Compound; Case; Theory; Remark; Result
α-quartz SiO2(0001) with 9.7 geminal silanols per nm²; "etch step (*O)SiCl3 + HF(g) → *OH + SiCl3F(g) (HF breaking the last Si-O back bond; once the site has reacted with 1 HCl), 1.44 nm² cell"; r²SCAN+rVV10; -; "Si-F distance at the transition state (a bond that the reaction forms) 1.89 Å; O-H distance at the transition state (a bond that the reaction forms) 1.27 Å; F-H distance at the transition state (a bond that the reaction breaks) 1.13 Å; Si-O distance at the transition state (a bond that the reaction breaks) 1.75 Å; lower bound on the transition state's imaginary frequency 789 cm-1"
(2×1) Si(100) with H on every dimer atom, one each; etch step (*Si)2(*SiH)SiF + HF(g) + NH3(g) → (*Si)2SiF2 + *SiH2 + NH3(g) (HF breaking the Si-Si dimer bond, with NH3 as the proton's relay), surface unit cell of 1.18 nm²; r²SCAN+rVV10; the saddle covers only a later part of the step; "Si-F distance at the transition state (a bond that the reaction forms) 1.65 Å; N-H distance at the transition state (a bond that the reaction forms) 1.02 Å; Si-H distance at the transition state (a bond that the reaction forms) 2.28 Å; F-H distance at the transition state (a bond that the reaction breaks) 1.87 Å; N-H distance at the transition state (a bond that the reaction breaks) 1.05 Å; Si-Si distance at the transition state (a bond that the reaction breaks) 3.07 Å"
(0001) surface of β-Si₃N₄ with 6.0 NH₂ nm⁻² and 6.0 NH nm⁻²; etch step (*N)2(*NH)Si(NH2) + FNO(g) → (*N)2(*NH)SiF + NH2(NO)(g) (FNO replacing NH2), surface unit cell of 1.50 nm²; r²SCAN+rVV10; -; "Si-F distance at the transition state (a bond that the reaction forms) 1.98 Å; N-N distance at the transition state (a bond that the reaction forms) 1.69 Å; F-N distance at the transition state (a bond that the reaction breaks) 2.16 Å; Si-N distance at the transition state (a bond that the reaction breaks) 1.87 Å; lower bound on the transition state's imaginary frequency 88 cm-1"